MACE-MPA-0 (machine-learned potential) run on orthorhombic ordered Ge₀.₅Si₀.₅O₂ [P2₁2₁2, orthorhombic] finished: formation energy = -2.22 eV/atom